Simulation summary

PBEsol predicts that SrBeTiPb2 in P4/nmm (keeping the CaBeTiPb2 lattice) has an electronic density of states near the Fermi level (within about 0.2 eV) of 0.620 states/eV per atom, a spin polarization P close to the Fermi level of -20.60 % and a largest local spin magnetic moment μ_spin of 0.822 Bohr magnetons.
PBE predicts that HfTaTiN3 in Imm2 has an electronic density of states near the Fermi level (within about 0.2 eV) of 0.360 states/eV per atom.
LDA gives CaZn2N2 in P2/m (remark: doubtful: the average over energy may be far from the value at the Fermi level itself, and can even change the other way) an electronic density of states near the Fermi level (within about 0.2 eV) of 0.122 states/eV per atom.
PBEsol gives Nb4CN3 in P-3m1 an electronic density of states near the Fermi level (within about 0.2 eV) of 0.299 states/eV per atom.
LDA predicts that MgCu3S4 in P4mm (pressure: 16 GPa) has an electronic density of states near the Fermi level (within about 0.2 eV) of 0.319 states/eV per atom.
PBEsol predicts that Au3CdSn in P3m1 (shear strain of +3.6% between the [11-20] and [0001] directions) has an electronic density of states near the Fermi level (within about 0.2 eV) of 0.287 states/eV per atom, a strain energy of 2.207 meV/atom and a shearing stress of 0.878 GPa.
PBE predicts that Ti2GaC MAX phase in P63/mmc (+1.8% shear strain between [0001] and [11-20]) has an electronic density of states near the Fermi level (within about 0.2 eV) of 0.345 states/eV per atom, a strain energy of 1.457 meV/atom and a shearing stress of 1.870 GPa.
SCAN gives PtNiAl2 in P2_1 (-1.6% isotropic strain within the (010) plane) an electronic density of states near the Fermi level (within about 0.2 eV) of 0.187 states/eV per atom, a strain energy of 7.868 meV/atom and a mean biaxial stress (tension positive) of -6.146 GPa.
LDA predicts that NiAl in C2/m (+2% equibiaxial strain in (010), other strain components zero) has an electronic density of states near the Fermi level (within about 0.2 eV) of 0.533 states/eV per atom, a strain energy of 11.13 meV/atom and a mean biaxial stress (tension positive) of 7.054 GPa.
LDA predicts that In2NSb in Cm (ε_[100] = -1.2%, uniaxial) (remark: doubtful: the average over energy may be far from the value at the Fermi level itself, and can even change the other way) has an electronic density of states near the Fermi level (within about 0.2 eV) of 0.189 states/eV per atom.
PW91 gives Sc2In in P6_3/mmc an electronic density of states near the Fermi level (within about 0.2 eV) of 1.394 states/eV per atom.
PW91 gives NiSi2 in Fm-3m (at 3 GPa) an electronic density of states near the Fermi level (within about 0.2 eV) of 0.298 states/eV per atom and a ⟨vF⟩ of 6.789 10⁵ m/s.
PBE predicts that Zn5Ge in R32 has an electronic density of states near the Fermi level (within about 0.2 eV) of 0.223 states/eV per atom.
PBE predicts that CaZn2Sb2 in P-3m1 (-1.5% isotropic strain within the (0001) plane) has an electronic density of states near the Fermi level (within about 0.2 eV) of 0.019 states/eV per atom, a strain energy of 3.371 meV/atom and a mean biaxial stress (tension positive) of -1.347 GPa.
PBE gives BaYAs in I4/mmm (+1% isotropic strain within the (110) plane) an electronic density of states near the Fermi level (within about 0.2 eV) of 1.042 states/eV per atom, a strain energy of 2.058 meV/atom and a mean biaxial stress (tension positive) of 1.151 GPa.
r2SCAN gives GaVC2 in P3m1 (+4.5% strain along the [0001] axis, no transverse cell relaxation) (remark: doubtful: it relaxed to a cell whose proportions differ from the given one's by over 8%) an electronic density of states near the Fermi level (within about 0.2 eV) of 0.194 states/eV per atom, a strain energy of 9.267 meV/atom and a σ (uniaxial, tension positive) of 3.770 GPa.
LDA predicts that RuRhNi in I4mm has an electronic density of states near the Fermi level (within about 0.2 eV) of 1.345 states/eV per atom and a ⟨vF⟩ of 3.464 10⁵ m/s.
PBEsol predicts that PbZn2Ge2 in I4/mmm has an electronic density of states near the Fermi level (within about 0.2 eV) of 0.296 states/eV per atom.
PBE predicts that TiVGe2 in Pmmm (at 3 GPa) has an electronic density of states near the Fermi level (within about 0.2 eV) of 0.733 states/eV per atom.
r2SCAN gives a sheet of TaNbS2Se2 (+0.8% biaxial strain in its plane) an electronic density of states near the Fermi level (within about 0.2 eV) of 0.485 states/eV per atom.
rev-vdW-DF2 predicts that Pt3TeSe5 in P31m has an electronic density of states near the Fermi level (within about 0.2 eV) of 0.296 states/eV per atom.
r2SCAN predicts that rhombohedral perovskite LaCuO3 has an electronic density of states near the Fermi level (within about 0.2 eV) of 0.258 states/eV per atom.
r²SCAN+rVV10 predicts that Si6O in P-31m has an electronic density of states near the Fermi level (within about 0.2 eV) of 0.332 states/eV per atom.
LDA gives GePb9 in R3m an electronic density of states near the Fermi level (within about 0.2 eV) of 0.260 states/eV per atom.